{"compound": "1T-TiSe2", "system": "Ti-site Co (Co_Ti), substitution level 1/9", "method": "LDA", "remark": "doubtful: it includes the strain energy of another functional's geometry", "substitution energy E_sub [eV]": 3.1}
{"compound": "TlKI2", "space_group": "R-3m, #166", "system": "(11-20) surface plane, 12.3-Å-thick slab", "method": "PBEsol", "calculated E_gap [eV]": 2.7}
{"compound": "V2Ga2O7", "space_group": "C2/m, #12", "method": "HSE06", "remark": "doubtful: it includes the strain energy of another functional's geometry", "E_f [eV atom⁻¹]": -2.2}
{"compound": "Ti2MnTe6", "space_group": "P-3m1", "method": "PBEsol+DMFT", "maximum dynamically screened moment of a d shell in the paramagnetic state [Bohr magnetons]": 3.105, "largest instantaneous d-shell moment m_inst [Bohr magnetons]": 3.339}
{"compound": "TaW3S3Se5", "space_group": "P3m1", "system": "neutral H interstitial, 36-atom cell, from the pure elements", "method": "MACE-MPA-0 (machine-learned potential)", "remark": "doubtful: it includes the strain energy of another functional's geometry", "energy of formation [eV]": -0.5}
{"compound": "CoNbB2", "space_group": "Pnma, #62", "method": "rVV10", "D(E) averaged from about 0.4 eV below to about 0.4 eV above EF [states/eV per atom]": 0.543}
{"compound": "GaNi6Fe", "space_group": "P4/mmm, #123", "system": "neutral Ga vacancy defect (Vac_Ga), 32-atom supercell, elemental reference states", "method": "PBEsol", "energy of formation [eV]": 3.0}
{"compound": "Sn3Pd2", "space_group": "P63/mmc, #194", "system": "Pd-site In (In_Pd), substitution level 1/12", "method": "r²SCAN+SOC", "D(E) averaged from about 0.4 eV below to about 0.4 eV above EF [states/eV per atom]": 0.366}
{"compound": "VZrGe", "space_group": "I4/mmm, #139", "system": "(001) surface plane, 14.4-Å-thick slab", "method": "r²SCAN+rVV10", "D(E) averaged from about 0.2 eV below to about 0.2 eV above EF [states/eV per atom]": 0.560}
{"compound": "Ga2In6As7Sb", "space_group": "Cm, #8", "system": "neutral As-on-Ga antisite (As_Ga) (site 2 of 2), 48-atom supercell, elemental reference states", "method": "r²SCAN+D3(BJ)", "remark": "doubtful: it includes the strain energy of another functional's geometry", "energy of formation [eV]": 1.8}
{"compound": "AgBC4P3N", "space_group": "R3m, #160", "method": "HSE06", "density [g/cm3]": 1.800, "avg. NN distance rNN [Å]": 1.528, "lattice constant a [Å]": 9.188, "cell parameter along the c axis [Å]": 10.36, "mean N NN distance [Å]": 1.153, "mean P NN distance [Å]": 1.535}
{"compound": "Bi2CdK4", "space_group": "R-3m, #166", "system": "(11-20) surface plane, 15.2-Å-thick slab", "method": "HSE06", "CBM depth below vacuum [eV]": 2.7}
{"compound": "Co2RhFe3", "space_group": "P4/mmm, #123", "system": "(110) surface plane, 4.0-Å-thick slab", "method": "PBEsol+SOC", "magnetization M [μ_B/atom]": 2.2}
{"compound": "Ag2MgSiSSe3", "space_group": "Cm, #8", "system": "Se-site Br (Br_Se) (site 1 of 2), substitution level 1/12", "method": "PBEsol", "substitution energy E_sub [eV]": 0.7}
{"compound": "AgLi2NaI4", "space_group": "I-42m, #121", "system": "(100) surface plane, 16.5-Å-thick slab", "method": "PET-MAD-S 1.6+D3(BJ) (machine-learned potential)", "E_surf [J/m^2]": 0.4}
{"compound": "Cd2NaKSb2", "space_group": "P-3m1, #164", "system": "(11-20) surface plane, 4.8-Å-thick slab", "method": "HSE06", "calculated E_gap [eV]": 1.4}